Calculated properties

r2SCAN meta-GGA gives ordered LaZn$_{2}$In$_{0.5}$Al$_{1.5}$ (P$\bar{4}$m2, tetragonal) an In 5s electron count per atom (filled states) of 1.2, an indium 5s band centre (filled states only, Fermi level at zero) of -6.00 eV, an In 5p electron count per atom (filled states) of 2.6, an indium 5p band centre (filled states only, Fermi level at zero) of -2.99 eV, an Al 3p electron count per atom (filled states) of 2.7 and an aluminum 3p band centre (filled states only, Fermi level at zero) of -2.53 eV.

r²SCAN+rVV10 predicts that BSeF (R3m, rhombohedral) has an energy above the convex hull of 30 meV atom⁻¹, a cohesive energy E$_{c}$ of 4.72 eV atom⁻¹ and a theoretical density of 3.80 g/cm³.

r2SCAN meta-GGA predicts that Cr$_{5}$Mn$_{4}$ (I4/mmm, tetragonal) has a maximum ρλ over the transport axes of 19.9 ×10⁻¹⁶ Ω m².

r2SCAN meta-GGA gives YZr (Pbcm, orthorhombic) a magnetisation μ$_{0M}$ of 0.041 T and a spin polarization ratio at the Fermi level of 9 %.

r2SCAN meta-GGA gives β-NbPd$_{3}$ (remark: metallic, and in good metals electrons carry most of the heat) a Pugh's ductility index (B/G) of 2.56, a v$_{l}$ of 5.42 km/s, a shear-wave speed c$_{s}$ of 2.75 km/s, a mean sound velocity v$_{m}$ of 3.08 km/s, a Debye temperature θ$_{D}$ of 369 K and a κ$_{L}$,min of 0.99 W/m·K.

r²SCAN+rVV10 predicts that BaAg$_{2}$SnSe$_{4}$ (Ama2, orthorhombic) has a first-order pressure coefficient of the electronic gap of 33.8 meV/GPa, a calculated bandgap volume deformation potential α$_{V}$ of -1.30 eV, a calculated direct band gap deformation potential ∂E$_{g}$,dir/∂ln V of -2.20 eV and a modulus of hydrostatic compression of 38.5 GPa.

r2SCAN meta-GGA predicts that VW$_{2}$Al (Ama2, orthorhombic) has a plasma frequency of 2.05 eV, an RMS Fermi velocity of 2.46 ×10⁵ m/s, a figure of merit ρ$_{0λ}$ of 31.0 ×10⁻¹⁶ Ω m², a lowest Drude plasma frequency of 1.96 eV, a maximum plasma energy ħω_p of 2.13 eV and a ρ$_{0λ}$ along the best axis of 29.4 ×10⁻¹⁶ Ω m².

r2SCAN meta-GGA gives Ca$_{2}$Pt$_{2}$Zn$_{15}$ (R$\bar{3}$m, rhombohedral) an interband imaginary permittivity ε″ at 0.5 eV of 165, an interband imaginary permittivity ε″ at 0.75 eV of 103, an interband imaginary permittivity ε″ at 1 eV of 67, an interband imaginary permittivity ε″ at 1.25 eV of 43, an interband imaginary permittivity ε″ at 1.5 eV of 27 and an interband imaginary permittivity ε″ at 2 eV of 15.